DFT results

Formula & Symmetry & Functional & Result \\
\hline
HfPt$_5$ & Cmmm, no. 65 & DFT-r2SCAN & d$_{NN}$(Hf–Pt) 2.77 Å; minimum Pt–Pt interatomic distance 2.79 Å \\
Hf6In2Al & P-62m & DFT-r2SCAN & d$_{NN}$(Hf–Al) 2.76 Å; d$_{NN}$(Hf–In) 2.99 Å \\
Cl$_2$Cr$_2$O & Fddd, no. 70 & r²SCAN+U & d$_{NN}$(Cr–O) 2.01 Å; d$_{NN}$(Cr–Cl) 2.39 Å \\
Cs2Ca3Cl8 & C2/m & r²SCAN+rVV10 & d$_{NN}$(Ca–Cl) 2.70 Å; d$_{NN}$(Cs–Cl) 3.37 Å \\
Ag$_2$Cl$_8$CsZr & P-1, no. 2 & r²SCAN+rVV10 & d$_{NN}$(Zr–Cl) 2.44 Å; d$_{NN}$(Ag–Cl) 2.45 Å; d$_{NN}$(Cs–Cl) 3.39 Å \\
CoPd & Pmma & DFT-r2SCAN & minimum Co–Co interatomic distance 2.58 Å; d$_{NN}$(Co–Pd) 2.60 Å \\
CaPtRh & Imma, no. 74 & DFT-r2SCAN & minimum Rh–Rh interatomic distance 2.66 Å; d$_{NN}$(Rh–Pt) 2.68 Å; d$_{NN}$(Ca–Pt) 3.12 Å \\
Ge$_5$Si$_2$Sr$_5$ & C2/m, no. 12 & DFT-r2SCAN & d$_{NN}$(Ge–Si) 2.40 Å; minimum Ge–Ge interatomic distance 2.91 Å; d$_{NN}$(Sr–Si) 3.24 Å; d$_{NN}$(Sr–Ge) 3.26 Å \\
Ir$_2$Ti$_3$Zn & P-3m1, no. 164 & DFT-r2SCAN & d$_{NN}$(Ti–Ir) 2.59 Å; d$_{NN}$(Ti–Zn) 2.71 Å \\
Pr$_{6}$Fe$_{13}$Pb & #140 & DFT-r2SCAN & minimum Fe–Fe interatomic distance 2.43 Å; d$_{NN}$(Pr–Fe) 3.09 Å; d$_{NN}$(Pr–Pb) 3.42 Å \\
K3CrH7 & Fmm2 & DFT-r2SCAN & d$_{NN}$(Cr–H) 1.64 Å; d$_{NN}$(K–H) 2.56 Å \\
Ag$_2$Bi$_2$Cl$_2$S$_3$ & P-1, no. 2 & DFT-r2SCAN & d$_{NN}$(Ag–S) 2.46 Å; d$_{NN}$(Bi–S) 2.60 Å; d$_{NN}$(Ag–Cl) 2.89 Å \\
AlAuCa$_4$ & P2$_1$/m, no. 11 & DFT-r2SCAN & d$_{NN}$(Ca–Au) 2.93 Å; d$_{NN}$(Ca–Al) 3.10 Å \\
Al$_8$Pd$_2$Sr & C2/m, no. 12 & DFT-r2SCAN & d$_{NN}$(Pd–Al) 2.52 Å; d$_{NN}$(Sr–Al) 3.23 Å \\
C$_3$Ca$_3$Se & P1, no. 1 & DFT-r2SCAN & minimum C–C interatomic distance 1.32 Å; d$_{NN}$(Ca–C) 2.46 Å; d$_{NN}$(Ca–Se) 2.89 Å \\
Au$_4$Ca$_2$Ga$_3$Sb & P-4m2, no. 115 & DFT-r2SCAN & d$_{NN}$(Au–Ga) 2.48 Å; d$_{NN}$(Au–Sb) 2.77 Å; d$_{NN}$(Ca–Au) 3.36 Å \\